- (001)-oriented polar orthorhombic ZrO2 (space group Pca2_1) between short-circuited titanium-terminated TiN(111) electrodes, 8 cation planes thick, rock-salt TiN strained to fit the film, abrupt single-domain model, polarization counted from cubic fluorite, with 1/2 O removed and 1/2 N added for each outermost cation at its top interface, at the bottom electrode: PBEsol on r2SCAN+rVV10 geometries (remark: the same calculation in r2SCAN+rVV10 missed its lab check; a band edge is near the Fermi level in r2SCAN+rVV10, so carriers may spill into the film; electrons in the film probably pin an interface's barrier; includes any change in the interface's bonding) change in electron barrier height on polarisation reversal (pointing away from the electrode minus towards it) 0.49 eV
- short-circuited Pt(111)/wurtzite Al0.67Sc0.33N(0001)/Pt(111) capacitor, 8 cation planes thick, ordered alloy with zigzag chains of the rarer cation, fcc Pt strained to fit the film, single domain, with 1/3 O added for each outermost cation at its top interface, at the bottom electrode: PBEsol with a finer k-mesh on r2SCAN+rVV10 geometries (remark: the same calculation in r2SCAN+rVV10 missed its lab check; an interface reacted; includes any change in the interface's bonding) change in electron barrier height on polarisation reversal (pointing away from the electrode minus towards it) -0.54 eV
- polar tetragonal (P4mm) PbZr0.5Ti0.5O3(001) slab between the (001) faces of two short-circuited vanadium electrodes, 16 cation planes thick, ending in (Zr,Ti)O2 below and PbO above, ordered alloy, bcc V strained to fit the film, single domain, at the top electrode: PBEsol on r2SCAN+rVV10 geometries (remark: the same calculation in r2SCAN+rVV10 missed its lab check; the electrode is strained by up to 5.3%; a band edge is near the Fermi level in r2SCAN+rVV10, so carriers may spill into the film; an interface reacted; carriers spilled into the film in r2SCAN+rVV10, so barriers and fields reflect a pinned band edge, not the interface; includes any change in the interface's bonding) change in electron barrier height on polarisation reversal (pointing away from the electrode minus towards it) 0.53 eV
- ferroelectric Pca2_1 Hf0.5Zr0.5O2(001) film sandwiched between Mo(110) electrodes under short-circuit conditions, 8 cation planes thick, ordered alloy, bcc Mo strained to fit the film, abrupt single-domain model, polarization counted from cubic fluorite, with Al in place of the metal of the electrode's first plane at its top interface, at the bottom electrode: PBEsol with a finer k-mesh on r2SCAN+rVV10 geometries (remark: the same calculation in r2SCAN+rVV10 missed its lab check; an electrode reconstructed; includes any change in the interface's bonding) change in electron barrier height on polarisation reversal (pointing away from the electrode minus towards it) -0.01 eV
- (001)-oriented polar orthorhombic HfO2 (space group Pca2_1) between short-circuited titanium-terminated TiN(111) electrodes, single-domain slab with 8 cation planes, rock-salt-structured TiN strained to match it, abrupt contacts, P = 0 for cubic fluorite: PBEsol on r2SCAN+rVV10 geometries (remark: the same calculation in r2SCAN+rVV10 missed its lab check; includes any change in the interface's bonding) change in electron barrier height on polarisation reversal (pointing away from the electrode minus towards it) -0.14 eV
- shorted capacitor of polar (Pca21) Hf0.5Zr0.5O2 (001) on Ti-ended TiN(111) and under Mo(110), 8 cation planes thick, ordered alloy, rock-salt TiN and bcc Mo strained to fit the film, abrupt single-domain model, polarization counted from cubic fluorite, at the top electrode: RPBE on r2SCAN+rVV10 geometries (remark: the same calculation in r2SCAN+rVV10 missed its lab check; includes any change in the interface's bonding) change in electron barrier height on polarisation reversal (pointing away from the electrode minus towards it) -0.15 eV
- Ru(0001)/w-Al0.67Sc0.33N(0001)/Ru(0001) junction in short circuit, 8 cation planes thick, ordered alloy with zigzag chains of the rarer cation, hcp Ru strained to fit the film, abrupt single-domain model, with 2/3 N added for each outermost cation at its top interface, at the top electrode: TASK on r2SCAN+rVV10 geometries (remark: the same calculation in r2SCAN+rVV10 missed its lab check; includes any change in the interface's bonding) change in electron barrier height on polarisation reversal (pointing away from the electrode minus towards it) 0.39 eV
- a shorted capacitor of wurtzite Al0.67Sc0.33N (0001) between Mo(110) electrodes, 8 cation planes thick, ordered alloy with zigzag chains of the rarer cation, bcc Mo strained to fit the film, abrupt single-domain model, with Al in place of the metal of the electrode's first plane at its top interface, at the top electrode: spin-polarized r2SCAN+rVV10 on geometries relaxed without spin (remark: the same calculation in r2SCAN+rVV10 missed its lab check; an electrode reconstructed; includes any change in the interface's bonding) change in electron barrier height on polarisation reversal (pointing away from the electrode minus towards it) -0.65 eV
- shorted parallel-plate capacitor made of (0001)-oriented WZ Ga0.67Sc0.33N and (001)-oriented, aluminum-terminated IrAl electrodes, 8-cation-plane alloy film, zigzag-chain minority-cation order, CsCl-type IrAl strained to match, abrupt contacts, single-domain state: LDA on r2SCAN+rVV10 geometries (remark: the same calculation in r2SCAN+rVV10 missed its lab check; includes any change in the interface's bonding) change in electron barrier height on polarisation reversal (pointing away from the electrode minus towards it) -1.14 eV
- (001)-oriented polar orthorhombic Hf0.5Zr0.5O2 (space group Pca2_1) between short-circuited tantalum-terminated TaN(111) electrodes, 8 cation planes thick, ordered alloy, rock-salt TaN strained to fit the film, abrupt single-domain model, polarization counted from cubic fluorite, with 1/2 F added for each outermost cation at its top interface, at the bottom electrode: TASK on r2SCAN+rVV10 geometries (remark: the same calculation in r2SCAN+rVV10 missed its lab check; an electrode reconstructed; includes any change in the interface's bonding) change in electron barrier height on polarisation reversal (pointing away from the electrode minus towards it) -0.86 eV
- ferroelectric Pca2_1 Hf0.5Zr0.5O2(001) film sandwiched between Rh(111) electrodes under short-circuit conditions, thickness = 8 cation planes, ordered alloy configuration, misfit strain applied to the fcc Rh electrodes, abrupt interfaces and a single domain assumed, polarization w.r.t. nonpolar cubic fluorite: r2SCAN+rVV10 (remark: this method missed its lab check; the electrode is strained by up to 5.4%; includes any change in the interface's bonding) change in electron barrier height on polarisation reversal (pointing away from the electrode minus towards it) -0.56 eV, λ_eff -0.041 Å
- polar tetragonal (P4mm) PbZr0.5Ti0.5O3(001) slab between the (001) faces of two short-circuited palladium electrodes, 17-cation-layer film ending in PbO, ordered cation arrangement, fcc Pd coherently strained to the film, monodomain: PBEsol on r2SCAN+rVV10 geometries (remark: the same calculation in r2SCAN+rVV10 missed its lab check; an interface reacted; includes any change in the interface's bonding) change in electron barrier height on polarisation reversal (pointing away from the electrode minus towards it) -0.22 eV